P41212 SiO2(101) on I41/amd Mg2NF(100) | r²SCAN+rVV10 with HSE06 band edges | valence offset (film less substrate): -2.57 eV | conduction offset (film less substrate): 1.32 eV